{"compound": "amorphous ternary oxide containing indium and gallium in a mole ratio of 2 to 1", "system": "In atom (with a share of the trapped electrons; neighbours O at 2.11, 2.14, 2.29, 2.37 and 2.38 Å; nearest metal In at 2.89 Å; 1.94 Å from the defect) at an O vacancy (charge 0; the missing O was bonded to 3 In; nearest metals In at 1.6 Å, In at 1.9 Å, In at 2.3 Å, In at 3.3 Å and In at 3.5 Å)", "method": "r²SCAN", "remark": "such values missed their lab check, which had only other elements; a learned potential made the glass", "¹¹⁵In quadrupolar coupling constant C_Q [MHz]": 284, "quadrupolar asymmetry parameter ηQ": 0.60}
{"compound": "a-In–Ga–Zn–O with cation ratio In:Ga:Zn = 3:1:1", "system": "In atom (with a share of the trapped electrons; neighbours O at 2.22, 2.25, 2.29 and 2.44 Å; nearest metal Ga at 2.60 Å; 2.46 Å from the defect) at an O vacancy holding one H (charge -1; as H on metal; the missing O was bonded to 4 In; nearest metals In at 2.2 Å, In at 2.3 Å, In at 2.5 Å, In at 2.6 Å and Ga at 3.5 Å)", "method": "HSE06 on r2SCAN geometries", "remark": "such values missed their lab check, which had only other elements; a learned potential made the glass; it may ionize in a larger cell; metals trap two of the electrons, and in HSE06 such forms are almost never as stable as charge +1; the sign means little, as η is near 1", "¹¹⁵In quadrupolar coupling constant C_Q [MHz]": -418, "quadrupolar asymmetry parameter ηQ": 0.87}
{"compound": "amorphous In-Zn oxide (In:Zn = 2:1)", "system": "In atom (bonded to 6 O; to 5 O without the defect; 2.60 Å from the defect) at interstitial H (charge -1; as a hydroxyl; nearest metals Zn at 2.5 Å, In at 2.6 Å, In at 2.6 Å, Zn at 2.7 Å and In at 2.9 Å)", "method": "LAK on r2SCAN geometries", "remark": "such values missed their lab check, which had only other elements; a learned potential made the glass; it may ionize in a larger cell; metals trap two of the electrons, and in HSE06 such forms are almost never as stable as charge +1; includes a lasting rearrangement of the glass", "¹¹⁵In quadrupolar coupling constant C_Q [MHz]": -52}